Calculated properties

Calculations on In–N bond cleavage in InCl2(H2O)-NHIn(OH)2(H2O) (a cluster model of InN) by H3PO4 in aqueous solution (3 further explicit waters, etchant at 1 mol/L, a path on which the metal first binds the new group) with ωB97M-V/SMD//B3LYP-D4 (remark: this method missed its lab check; the metal has fewer neighbors than in many solids, so may react far more easily than its film; the metal may hold too few waters; ωB97M-V's barriers on metals are below measured ones; forms with a further bridge, which can be much lower, were left out) yield a free energy of activation ΔG_act (25 °C, max. rise from reactants or any prior minimum) of 71.9 kJ mol⁻¹ and a per-bond log10 TST rate (rate in s⁻¹) for 1 M etchant at T = 25 °C of 0.2.
With PBE0-D3(BJ)/SMD//B3LYP-D4, we obtain for the aqueous oxidation of the Si-Si bond of SiH(OSiH3)2-SiH3 (a cluster model of silicon's native oxide) by H2O2 with HF (3 further explicit waters, etchant at 1 mol/L, its parts already together, one-step oxidation) (remark: this method missed its lab check) a free energy of activation ΔG_act (25 °C, max. rise from reactants or any prior minimum) of 95.3 kJ mol⁻¹ and a log10(k_Eyring/s⁻¹) per bond at 25 °C with 1 mol/L pre-associated etchant of -3.9.
Calculations on Si-Ge oxidation in SiH2(OH)-GeH3 (cluster model for SiGe) by peroxyethanoic acid with added HF, aqueous (3 further explicit waters, etchant at 1 mol/L, its parts already together, an alternative to the lowest path found, multistep oxidation) with LC-ωPBE-D3(BJ)/SMD//B3LYP-D4 (remark: this method missed its lab check; ωB97M-V's barriers for Ge and SiGe are far above those from measured etch rates) yield a free energy of activation ΔG_act (25 °C, max. rise from reactants or any prior minimum) of 114.6 kJ mol⁻¹.
Calculations on the aqueous cleavage of the Si-N bond of Si(CH3)3-NHSiH3 (a cluster model of SiCN) by H2PO4⁻ (3 further explicit waters, etchant at 1 mol/L, direct path with no adduct) with LC-ωPBE-D3(BJ)/SMD//B3LYP-D4 (remark: this method missed its lab check; ωB97M-V's Si-N barriers are far below those from measured etch rates) yield a free energy of activation ΔG_act (25 °C, max. rise from reactants or any prior minimum) of 83.5 kJ mol⁻¹ and a per-bond log10 TST rate (rate in s⁻¹) for 1 M etchant at T = 25 °C of -1.8.
With ωB97M-V/SMD//B3LYP-D4, we obtain for the attack of OH⁻ on Si(OH)3-OSn(OH)3 (a cluster representing tin silicate) that breaks the Si–O bond in water (3 further explicit waters, etchant at 1 mol/L, associative path) (remark: this method missed its lab check; the metal has fewer neighbors than in many solids, so may react far more easily than its film; the metal may hold too few waters; forms with a further bridge, which can be much lower, were left out) a free energy of activation ΔG_act (25 °C, max. rise from reactants or any prior minimum) of 72.2 kJ mol⁻¹ and a per-bond log10 TST rate (rate in s⁻¹) for 1 M etchant at T = 25 °C of 0.1.
With LC-ωPBE-D3(BJ)/SMD//B3LYP-D4, we obtain for SiF3–OSi(OH)3 + H2O (aqueous Si–O cleavage, SiO2 cluster model) (6 further explicit waters, in pure water, associative path) (remark: this method missed its lab check) a free energy of activation ΔG_act (25 °C, max. rise from reactants or any prior minimum) of 31.8 kJ mol⁻¹ and a log10 of the per-bond transition state theory rate in s⁻¹ at 25 °C in pure H2O of 7.2.
Calculations on the reaction in water in which H2O2 oxidizes the Si–H bond of SiH(SiH3)2–H (a molecular model of silicon) (4 further explicit waters, etchant at 1 mol/L, multistep oxidation) with DLPNO-CCSD(T)/CBS//B3LYP-D4 plus ωB97M-V/SMD solvation (remark: this method missed its lab check) yield a free energy of activation ΔG_act (25 °C, max. rise from reactants or any prior minimum) of 145.4 kJ mol⁻¹ and a per-bond log10 TST rate (rate in s⁻¹) for 1 M etchant at T = 25 °C of -12.7.
With r²SCAN-D4/SMD//B3LYP-D4, we obtain for the attack of OH⁻(aq) that breaks the Ti–O bond of TiF3-OSi(OH)3 (a cluster representing titanium silicate) (3 further explicit waters, etchant at 1 mol/L, hydrolysis) (remark: this method missed its lab check; the metal has fewer neighbors than in many solids, so may react far more easily than its film; the metal may hold too few waters; ωB97M-V's barriers on metals are below measured ones; forms with a further bridge, which can be much lower, were left out) a free energy of activation ΔG_act (25 °C, max. rise from reactants or any prior minimum) of 30.0 kJ mol⁻¹ and a per-bond log10 TST rate (rate in s⁻¹) for 1 M etchant at T = 25 °C of 7.5.
With LC-ωPBE-D3(BJ)/SMD//B3LYP-D4, we obtain for GeH(SiH3)2-H + NH2O⁻ (aqueous Ge-H cleavage, SiGe cluster model) (3 further explicit waters, etchant at 1 mol/L, direct path with no adduct) (remark: this method missed its lab check; ωB97M-V's barriers for Ge and SiGe are far above those from measured etch rates) a free energy of activation ΔG_act (25 °C, max. rise from reactants or any prior minimum) of 129.3 kJ mol⁻¹ and a per-bond log10 TST rate (rate in s⁻¹) for 1 M etchant at T = 25 °C of -9.9.
Calculations on acidic B–O hydrolysis by H3O⁺(aq) in borosilicate glass modeled as the B(OH)2–OSi(OH)3 cluster (6 further explicit waters, etchant at 1 mol/L, associative path) with ωB97M-V/SMD//B3LYP-D4 (remark: this method missed its lab check; probably too high, as the hydronium must stay beside the bond) yield a free energy of activation ΔG_act (25 °C, max. rise from reactants or any prior minimum) of 53.0 kJ mol⁻¹, a per-bond log10 TST rate (rate in s⁻¹) for 1 M etchant at T = 25 °C of 3.5 and a decimal logarithm of the second-order Eyring rate coefficient per bond in dm³ mol⁻¹ s⁻¹ at 25 °C and infinite dilution of 3.5.
Calculations on the aqueous cleavage of the Si-N bond of Si(OH)3-NH2 (a cluster model of silicon nitride) by HF (1 further explicit water, etchant at 1 mol/L, associative path) with ωB97M-V/SMD//B3LYP-D4 (remark: this method missed its lab check; another of the molecules may react from a side branch more easily; ωB97M-V's Si-N barriers are far below those from measured etch rates) yield a free energy of activation ΔG_act (25 °C, max. rise from reactants or any prior minimum) of 31.1 kJ mol⁻¹, a per-bond log10 TST rate (rate in s⁻¹) for 1 M etchant at T = 25 °C of 7.3 and a decimal logarithm of the second-order Eyring rate coefficient per bond in dm³ mol⁻¹ s⁻¹ at 25 °C and infinite dilution of 7.3.
Calculations on aqueous-phase rupture of the Si–O linkage in Si(OSiH3)(OH)F-OSiH3, a cluster mimicking SiO2, by HF2⁻ in the presence of NH4⁺ (3 further explicit waters, etchant at 1 mol/L, its parts already together, associative path) with ωB97M-V/C-PCM//B3LYP-D4 (remark: this method missed its lab check) yield a free energy of activation ΔG_act (25 °C, max. rise from reactants or any prior minimum) of 42.5 kJ mol⁻¹ and a log10(k_Eyring/s⁻¹) per bond at 25 °C with 1 mol/L pre-associated etchant of 5.3.
Calculations on the aqueous InF2(H2O)-NHIn(OH)2(H2O) + OH⁻ reaction (In–N cleavage, InN cluster model) (3 further explicit waters, etchant at 1 mol/L, hydrolysis) with LC-ωPBE-D3(BJ)/SMD//B3LYP-D4 (remark: this method missed its lab check; the metal has fewer neighbors than in many solids, so may react far more easily than its film; the metal may hold too few waters; ωB97M-V's barriers on metals are below measured ones; forms with a further bridge, which can be much lower, were left out) yield a free energy of activation ΔG_act (25 °C, max. rise from reactants or any prior minimum) of 66.0 kJ mol⁻¹ and a per-bond log10 TST rate (rate in s⁻¹) for 1 M etchant at T = 25 °C of 1.2.
Calculations on the aqueous cleavage of the Si-N bond of Si(SiH3)3-NHSiH3 (a cluster model of silicon-rich nitride) by F⁻ (3 further explicit waters, etchant at 1 mol/L, associative path) with ωB97M-V/C-PCM//B3LYP-D4 (remark: this method missed its lab check; the vibrations don't confirm a saddle; ωB97M-V's Si-N barriers are far below those from measured etch rates) yield a free energy of activation ΔG_act (25 °C, max. rise from reactants or any prior minimum) of 79.0 kJ mol⁻¹ and a per-bond log10 TST rate (rate in s⁻¹) for 1 M etchant at T = 25 °C of -1.1.
With LC-ωPBE-D3(BJ)/SMD//B3LYP-D4, we obtain for wet-etch cleavage of the Si-C bond of Si(OH)3-CF3 by HF in water (cluster stand-in for an as-deposited or plasma-exposed low-k film) (3 further explicit waters, etchant at 1 mol/L, associative path) (remark: this method missed its lab check) a free energy of activation ΔG_act (25 °C, max. rise from reactants or any prior minimum) of 91.8 kJ mol⁻¹ and a per-bond log10 TST rate (rate in s⁻¹) for 1 M etchant at T = 25 °C of -3.3.
With LC-ωPBE-D3(BJ)/SMD//B3LYP-D4, we obtain for the aqueous cleavage of the Si-N bond of SiF3-NHSiH3 (a cluster model of silicon nitride) by acid hydrolysis with H3O⁺ (1 further explicit water, etchant at 1 mol/L, associative path) (remark: this method missed its lab check; with so few waters the barrier may be far off; ωB97M-V's Si-N barriers are far below those from measured etch rates) a free energy of activation ΔG_act (25 °C, max. rise from reactants or any prior minimum) of 56.7 kJ mol⁻¹ and a per-bond log10 TST rate (rate in s⁻¹) for 1 M etchant at T = 25 °C of 2.9.
Calculations on wet OH⁻ etch of the Si-O bond of SiF3-OAl(OH)3⁻ (Al-silicate cluster) (3 further explicit waters, etchant at 1 mol/L, an alternative to the lowest path found, associative path) with r²SCAN-D4/SMD//B3LYP-D4 (remark: this method missed its lab check; continuum solvation is poor at so high a charge; the metal has fewer neighbors than in many solids, so may react far more easily than its film; the metal may hold too few waters; forms with a further bridge, which can be much lower, were left out) yield a free energy of activation ΔG_act (25 °C, max. rise from reactants or any prior minimum) of 66.6 kJ mol⁻¹.
Calculations on the Ga-N bond cleavage of GaF2(H2O)-NHGa(OH)2(H2O) by aqueous H2O2 on a path conserving the O-O bond of H2O2, with GaF2(H2O)-NHGa(OH)2(H2O) a cluster model of GaN (3 further explicit waters, etchant at 1 mol/L, a path on which the metal first binds the new group) with PBE0-D3(BJ)/SMD//B3LYP-D4 (remark: this method missed its lab check; the metal has fewer neighbors than in many solids, so may react far more easily than its film; the metal may hold too few waters; ωB97M-V's barriers on metals are below measured ones; forms with a further bridge, which can be much lower, were left out) yield a free energy of activation ΔG_act (25 °C, max. rise from reactants or any prior minimum) of 75.0 kJ mol⁻¹ and a per-bond log10 TST rate (rate in s⁻¹) for 1 M etchant at T = 25 °C of -0.3.
With ωB97M-V/SMD//B3LYP-D4, we obtain for the aqueous oxidation of the Si-Ge bond of SiF3-GeH3 (a cluster model of SiGe) by HO2⁻ (3 further explicit waters, etchant at 1 mol/L, an alternative to the lowest path found, multistep oxidation) (remark: this method missed its lab check; rough, as a constrained structure stands in for a saddle; ωB97M-V's barriers for Ge and SiGe are far above those from measured etch rates) a free energy of activation ΔG_act (25 °C, max. rise from reactants or any prior minimum) of 62.0 kJ mol⁻¹.
Calculations on the aqueous cleavage of the Si-H bond of Si(SiH3)3-H (a cluster model of silicon) by F⁻ (6 further explicit waters, etchant at 1 mol/L, an alternative to the lowest path found, direct path with no adduct) with r²SCAN-D4/SMD//B3LYP-D4 (remark: this method missed its lab check) yield a free energy of activation ΔG_act (25 °C, max. rise from reactants or any prior minimum) of 116.6 kJ mol⁻¹.
With ωB97M-V/C-PCM//B3LYP-D4, we obtain for Si–N bond cleavage in Si(NHSiH3)2(OH)-NHSiH3 (silicon nitride cluster model) via acid hydrolysis with aqueous H3O⁺ (3 further explicit waters, etchant at 1 mol/L, an alternative to the lowest path found, associative path) (remark: this method missed its lab check; ωB97M-V's Si-N barriers are far below those from measured etch rates) a free energy of activation ΔG_act (25 °C, max. rise from reactants or any prior minimum) of 42.2 kJ mol⁻¹.
With PBE0-D3(BJ)/SMD//B3LYP-D4, we obtain for Si–O bond cleavage in Si(OSiH3)(OH)2-OSiH3 (a cluster model of SiO2) by H3PO4 in aqueous solution (6 further explicit waters, etchant at 1 mol/L, associative path) (remark: this method missed its lab check) a free energy of activation ΔG_act (25 °C, max. rise from reactants or any prior minimum) of 71.0 kJ mol⁻¹ and a per-bond log10 TST rate (rate in s⁻¹) for 1 M etchant at T = 25 °C of 0.4.
With LC-ωPBE-D3(BJ)/SMD//B3LYP-D4, we obtain for the wet-etch reaction in which aqueous OH⁻ breaks the Si-Si bond of silicon modeled as a SiF3-SiH2OH cluster (3 further explicit waters, etchant at 1 mol/L, associative path) (remark: this method missed its lab check) a free energy of activation ΔG_act (25 °C, max. rise from reactants or any prior minimum) of 112.6 kJ mol⁻¹ and a per-bond log10 TST rate (rate in s⁻¹) for 1 M etchant at T = 25 °C of -6.9.
With PBE0-D3(BJ)/SMD//B3LYP-D4, we obtain for Hf–O bond cleavage in Hf(OH)3-OHf(OH)3 (a cluster model of HfO2) by HF in aqueous solution (4 further explicit waters, etchant at 1 mol/L, a path on which the metal first binds the new group) (remark: this method missed its lab check; the metal has fewer neighbors than in many solids, so may react far more easily than its film; the metal may hold too few waters; ωB97M-V's barriers on metals are below measured ones; forms with a further bridge, which can be much lower, were left out) a free energy of activation ΔG_act (25 °C, max. rise from reactants or any prior minimum) of 48.4 kJ mol⁻¹ and a per-bond log10 TST rate (rate in s⁻¹) for 1 M etchant at T = 25 °C of 4.3.
Calculations on the Si-Si bond-cleavage reaction of SiF3-SiH2BH3⁻ with OH⁻ in aqueous medium (B-doped Si cluster model) (3 further explicit waters, etchant at 1 mol/L, associative path) with ωB97M-V/C-PCM//B3LYP-D4 (remark: this method missed its lab check; continuum solvation is poor at so high a charge) yield a free energy of activation ΔG_act (25 °C, max. rise from reactants or any prior minimum) of 124.2 kJ mol⁻¹ and a per-bond log10 TST rate (rate in s⁻¹) for 1 M etchant at T = 25 °C of -9.0.
With ωB97M-V/C-PCM//B3LYP-D4, we obtain for acid hydrolysis of the Si–C bond in the low-k organosilicate cluster model Si(OH)3-CH3 by aqueous H3O⁺ (1 further explicit water, etchant at 1 mol/L, dissociative path) (remark: this method missed its lab check; with so few waters the barrier may be far off) a free energy of activation ΔG_act (25 °C, max. rise from reactants or any prior minimum) of 151.0 kJ mol⁻¹ and a per-bond log10 TST rate (rate in s⁻¹) for 1 M etchant at T = 25 °C of -13.7.
With PBE0-D3(BJ)/SMD//B3LYP-D4, we obtain for cleavage of the Si-C bond in Si(OH)3-CH2F by aqueous HF2⁻, a cluster model for as-deposited and plasma-treated low-k dielectrics (3 further explicit waters, etchant at 1 mol/L, associative path) (remark: this method missed its lab check; B3LYP-D4 and ωB97M-V disagree, so the saddle may be misplaced) a free energy of activation ΔG_act (25 °C, max. rise from reactants or any prior minimum) of 138.8 kJ mol⁻¹ and a per-bond log10 TST rate (rate in s⁻¹) for 1 M etchant at T = 25 °C of -11.5.
With DLPNO-CCSD(T)/CBS//B3LYP-D4 plus ωB97M-V/SMD solvation, we obtain for water attack on Si(SiH3)3-H (a cluster analogue of silicon) with Si–H bond rupture in aqueous media (1 further explicit water, in pure water, direct path with no adduct) (remark: this method missed its lab check) a free energy of activation ΔG_act (25 °C, max. rise from reactants or any prior minimum) of 188.8 kJ mol⁻¹ and a log10 of the per-bond transition state theory rate in s⁻¹ at 25 °C in pure H2O of -20.3.
Calculations on the aqueous cleavage of the Si-O bond of Si(OSiH3)2F-OSiH3 (a cluster model of SiO2) by water (helped by acetic acid) (3 further explicit waters, etchant at 1 mol/L, associative path) with ωB97M-V/C-PCM//B3LYP-D4 (remark: this method missed its lab check) yield a free energy of activation ΔG_act (25 °C, max. rise from reactants or any prior minimum) of 75.9 kJ mol⁻¹ and a per-bond log10 TST rate (rate in s⁻¹) for 1 M etchant at T = 25 °C of -0.5.
Calculations on the scission of the Si-N bond of Si(NH2)2(OH)-N(SiH3)2 (a Si3N4 model cluster) by H2PO4⁻ in aqueous solution (3 further explicit waters, etchant at 1 mol/L, associative path) with ωB97M-V/C-PCM//B3LYP-D4 (remark: this method missed its lab check; ωB97M-V's Si-N barriers are far below those from measured etch rates) yield a free energy of activation ΔG_act (25 °C, max. rise from reactants or any prior minimum) of 51.4 kJ mol⁻¹ and a per-bond log10 TST rate (rate in s⁻¹) for 1 M etchant at T = 25 °C of 3.8.
With ωB97M-V/SMD//B3LYP-D4, we obtain for the aqueous SiF3-Ge(GeH3)3 + OH⁻ reaction (Si–Ge cleavage, SiGe cluster model) (3 further explicit waters, etchant at 1 mol/L, associative path) (remark: this method missed its lab check; rough, as its top isn't a saddle; ωB97M-V's barriers for Ge and SiGe are far above those from measured etch rates) a free energy of activation ΔG_act (25 °C, max. rise from reactants or any prior minimum) of 37.4 kJ mol⁻¹, a per-bond log10 TST rate (rate in s⁻¹) for 1 M etchant at T = 25 °C of 6.2 and a decimal logarithm of the second-order Eyring rate coefficient per bond in dm³ mol⁻¹ s⁻¹ at 25 °C and infinite dilution of 6.2.
Calculations on the ZrF3-NHZr(OH)3 + OH⁻ reaction in water (Zr–N cleavage, cluster model of an oxidized Zr nitride surface) (3 further explicit waters, etchant at 1 mol/L, hydrolysis) with LC-ωPBE-D3(BJ)/SMD//B3LYP-D4 (remark: this method missed its lab check; the metal has fewer neighbors than in many solids, so may react far more easily than its film; the metal may hold too few waters; ωB97M-V's barriers on metals are below measured ones; forms with a further bridge, which can be much lower, were left out) yield a free energy of activation ΔG_act (25 °C, max. rise from reactants or any prior minimum) of 84.7 kJ mol⁻¹ and a per-bond log10 TST rate (rate in s⁻¹) for 1 M etchant at T = 25 °C of -2.0.